Simulation summary

Q: What does PBE+D3(BJ) give for 2H-SnS2 (-2.4% equibiaxial strain in (0001))?
A: The computed band gap Eg is 1.34 eV.
Experimentally, unstrained SnS2 (P-3m1) has a band gap of 2.17 eV.

Q: What does DFT (PBE) give for ZrV4N5 [I4/mmm]?
A: The density of states within about 0.2 eV of the Fermi energy is 0.650 states/eV per atom.